Simulation summary

| Crystal | System | Theory | Remark | Outward kinetic energy left to the GaH once it has escaped (estimated after a recoil of 9.915 eV) [eV] | Outward kinetic energy left to the GaH once it has escaped (estimated after a recoil of 10.46 eV) [eV] | Outward kinetic energy left to the GaH once it has escaped (estimated after a recoil of 11.04 eV) [eV] |
|---|---|---|---|---|---|---|
| GaN(0001), with H on three in four of the top Ga atoms | recoil ejection of GaH from the surface, whole GaH group kicked along the outward surface normal, 3 Ga–N bonds to the surface, group's Ga atom 1.55 Å below the topmost atom, 1.05 nm² cell, 0 K | r2SCAN molecular dynamics | not checked against measurements | 0.19 | 0.54 | 1.08 |